| Crystal | Space group | System | Functional | Remark | Result |
|---|---|---|---|---|---|
| gaseous Co(acac)3 | - | name: tris(acetylacetonato)cobalt | G0W0@ωB97X-D3(BJ)//ωB97X-D3(BJ) | not checked against measurements | EB of occupied level 7 (numbered from the HOMO, degenerate levels grouped) 10.7 eV; EB of occupied level 8 (numbered from the HOMO, degenerate levels grouped) 10.9 eV; EB of occupied level 9 (numbered from the HOMO, degenerate levels grouped) 11.8 eV; EB of occupied level 10 (numbered from the HOMO, degenerate levels grouped) 12.3 eV; EB of occupied level 11 (numbered from the HOMO, degenerate levels grouped) 12.7 eV; EB of occupied level 12 (numbered from the HOMO, degenerate levels grouped) 12.7 eV |
| amorphous indium gallium zinc oxide with an atomic ratio of In:Ga:Zn = 5:1:6 | - | In atom (bonded to 5 O; 3.16 Å from the defect) at interstitial H (charge +1; as a hydroxyl; nearest metals Ga at 2.4 Å, In at 2.6 Å, Zn at 2.9 Å, In at 3.1 Å and In at 3.2 Å) | r2SCAN | such values missed their lab check, which had only other elements; a learned potential made the glass | C_Q (e²qQ/h) of ¹¹⁵In 302 MHz; quadrupolar asymmetry 0.78 |
| Nb(CH3)3Cl2(ads) → Nb(CH3)2Cl2(ads) + CH3(ads) on NbSi2(10-12) (Si termination, Si precoverage 13.7 nm⁻²) | - | lateral cell area: 1.53 nm² | rev-vdW-DF2 | the layer has a lower arrangement that the search missed; the barrier may be too high, as the path starts above the reactants' lowest state | breaking Nb-C bond distance at the TS 2.36 Å; magnitude of the imaginary vibrational wavenumber at the saddle point, slab kept rigid 67 cm-1; net Bader charge on the adsorbate in the activated complex -0.42 e; zero-point energy contribution to the forward activation barrier 0.03 eV |
| Si-O bond breaking by OH⁻(aq) in SiO2 modeled as a SiF3-OSiH3 cluster | - | 6 additional explicit water molecules, 1 M etchant, associative mechanism | ωB97M-V/SMD//B3LYP-D4 | this method missed its lab check | electronic energy of the reactant complex relative to the isolated reactants -30.1 kJ/mol; electronic energy of formation of the first intermediate (adduct) from the isolated reactants -151.6 kJ/mol; electronic energy change from the separated reactants to the second transition state, in which a new Si–O bond is formed -122.2 kJ/mol; ΔEel(separated reactants → adduct IM2) -136.3 kJ/mol; ΔEel for separated reactants → TS3 (2 H transferred) -95.9 kJ/mol; electronic energy of adduct INT3 minus the sum of the electronic energies of the isolated reactants -102.5 kJ/mol |
| α-Al2O3 | #167 | Ca_Al-Zr_Al, +2 charge state, S = 1, near-C1 symmetry | r2SCAN on HSE06 geometries | - | combined contribution of all aluminum atoms to the net spin magnetisation -0.03 electrons; combined contribution of all calcium atoms to the net spin magnetisation 0.03 electrons; combined contribution of all oxygen atoms to the net spin magnetisation 2.00 electrons; combined contribution of all zirconium atoms to the net spin magnetisation 0.00 electrons |
| amorphous In-Ga-Zn oxide (In:Ga:Zn = 4:2:3) | - | In atom (neighbours O at 2.11, 2.11, 2.19 and 2.29 Å; nearest metal Zn at 3.28 Å; 2.32 Å from the defect) with the most spin in its sphere at an O vacancy holding one H (charge 0; as H on metal; the missing O was bonded to 3 In; nearest metals In at 2.1 Å, In at 2.2 Å, In at 2.3 Å, Ga at 3.0 Å and Zn at 3.4 Å) | r2SCAN | not checked against measurements; a learned potential made the glass; it may ionize in a larger cell; this method's Ga and In couplings were 30 to 70% too small in two measured radicals; the isotropic part lacks core polarization; this form is never the stable one in HSE06 | isotropic hyperfine interaction with the indium-115 nucleus 5619 MHz; smallest-magnitude principal value of the ¹¹⁵In hyperfine tensor 5570 MHz; principal hyperfine parameter Aii of ¹¹⁵In (second largest in magnitude) 5583 MHz; principal ¹¹⁵In hyperfine coupling constant of greatest magnitude 5704 MHz |
| Si(100)-(2×1), with one OH and one H on each dimer, and every OH on the same side of the row | - | band of the Si-O stretch of O bonded to Mo and Si (mixed with the antisymmetric Mo-O stretch of O bonded to Mo and Si; the lower in wavenumber of 2 such; one mode per cell) at the reacting site after the step O-H* + O-MoO2Cl* → (O)2MoO2* + HCl (earlier: MoO2Cl2 binds at O-H and loses Cl as HCl), 1.2 nm² cell | PBEsol | the product may have lower forms | ν̃_harm 742 cm-1 |
| c-In2O3 | - | C_O-F_O, charge 0, spin 1/2, about C1 symmetry, nucleus: F with 2 In at 2.16 to 2.19 Å, part of the defect, 3.0 Å from the atom with the most spin | HSE06 | this charge is never the stable one | net spin within the atom's Voronoi cell 0.005 electrons; p contribution to the site's PAW-sphere spin magnetisation 0.003 electrons |
| unpassivated clean GaAs(110) surface | - | reaction SiH4(g) → SiH3* + H* (dissociative adsorption; SiH3 goes to the As atom and H to the Ga atom) at two top atoms that face each other across a trough (bare Ga and bare As), lateral cell area of 1.35 nm² | RPBE//r2SCAN+rVV10 | r2SCAN+rVV10 missed its lab check on barriers | energy barrier measured from the adsorbed state 0.85 eV; apparent activation energy (TS relative to the separated reactants) 1.01 eV; activation energy for the back reaction 0.63 eV; overall energy barrier (largest rise from any state to a later one) 1.01 eV |
| amorphous Ga-Zn-O with Ga:Zn = 1:1 | - | O atom (bonded to 1 Ga and 3 Zn; 3.14 Å from the defect) at an O vacancy holding two H (charge +2; as one H on metal and a hydroxyl; the missing O was bonded to 2 Ga and 1 Zn; nearest metals Ga at 1.8 Å, Zn at 2.2 Å, Ga at 2.9 Å, Zn at 3.1 Å and Ga at 3.2 Å) | HSE06 on r2SCAN geometries | such values missed their lab check; a learned potential made the glass; the sign means little, as η is near 1 | NQCC C_Q for ¹⁷O 2.00 MHz |
| TiSi | Pnma | Br trapped at a vacancy of Si, Br next to 5 Ti and 2 Si | r2SCAN | not checked against measurements; the lowest interstitial has a host atom off its site, which may take a high barrier to reach; in the undisturbed crystal it would dissolve less, bind to vacancies more strongly and perhaps move faster; the small cell strains the interstitial, raising its energy | Eb of interstitial Br to the vacancy (no ZPE, Eb > 0 for attraction) 6.44 eV; interstitial Br–vacancy binding energy including zero-point energy (positive = attractive) 6.44 eV |
| amorphous In-Ga-O with In:Ga = 1:5 | - | Ga atom (bonded to 6 O; 3.67 Å from the defect) at an O vacancy holding one H (charge +1; as H on metal; the missing O was bonded to 1 In and 2 Ga; nearest metals Ga at 1.7 Å, Ga at 1.8 Å, In at 2.6 Å, Ga at 3.3 Å and In at 3.7 Å) | r2SCAN | not checked against measurements; a learned potential made the glass; without the cell's charged background, about 0.2 eV higher per unit of positive charge; with the core hole its sign may differ | Ga 1s binding energy shift in the initial-state approximation, relative to the Ga mean in the pristine film -0.10 eV; change in the atom's initial-state Ga 1s binding energy on introducing the defect 0.11 eV |